| Crystal | System | Functional | Remark | Result |
|---|---|---|---|---|
| amorphous indium-gallium oxide (1:5 In:Ga) | Ga atom (bonded to 5 O at 1.87 to 2.10 Å), pristine structure from quench run 7 | LAK on r²SCAN geometries | such values missed their lab check; a learned potential made the glass | ⁷¹Ga QCC (C_Q) 21.0 MHz |
| amorphous gallium-zinc oxide (5:1 Ga:Zn) | Ga atom (bonded to 4 O; 3.40 Å from the defect) at an O vacancy with one H 2.9 Å away (charge -1; as H on metal; the missing O was bonded to 3 Ga; the metals nearest to the vacant site are Ga at 1.6 Å, Ga at 1.6 Å, Ga at 2.1 Å, Ga at 3.4 Å and Ga at 3.4 Å) | LAK on r²SCAN geometries | such values missed their lab check; a learned potential made the glass; metals trap two of the electrons | ⁷¹Ga QCC (C_Q) 15.3 MHz |
| amorphous indium-gallium oxide (1:2 In:Ga) | Ga atom (bonded to 5 O; 2.83 Å from the defect) at an O vacancy (charge 0; the missing O was bonded to 1 In and 2 Ga; nearest metals Ga at 1.2 Å, In at 2.2 Å, Ga at 2.6 Å, Ga at 2.8 Å and Ga at 3.5 Å) | DFT-r2SCAN | such values missed their lab check; a learned potential made the glass; the sign means little, as η is near 1 | ⁷¹Ga QCC (C_Q) -12.3 MHz; η (EFG) 0.93 |